[r2SCAN] Mg5Hg3 (space group P63/mcm): spectral width of the hyperbolic region = 0.00 eV, C* = 1, CIE L* = 91, CIE a* = 0.00, colour coordinate b* = 0.00, minimum ħω_p over polarizations = 5.17 eV